InGaZnO<sub>4</sub> (amorphous, low density, 5.53 g/cm³), In atom (neighbours O at 2.08, 2.15, 2.25 and 2.30 Å; nearest metal Zn at 2.91 Å; 3.59 Å from the defect) with the most spin in its sphere at an O vacancy holding one H (charge 0; as H on metal; the missing O was bonded to 2 In and 1 Ga; nearest metals Ga at 1.7 Å, In at 2.6 Å, Ga at 2.9 Å, Zn at 3.2 Å and Ga at 3.5 Å) by HSE06 on r2SCAN geometries (remark: not checked against measurements; a learned potential made the glass; it may ionize in a larger cell; this method's Ga and In couplings were 30 to 70% too small in two measured radicals; the isotropic part lacks core polarization; this form is never the stable one in HSE06) -> isotropic hyperfine interaction with the indium-115 nucleus 5343 MHz, ¹¹⁵In hyperfine coupling tensor principal component (smallest in magnitude) 5285 MHz, A<sub>mid</sub>(¹¹⁵In) (hyperfine principal value of intermediate magnitude) 5289 MHz, principal hyperfine parameter A<sub>ii</sub> of ¹¹⁵In (largest in magnitude) 5456 MHz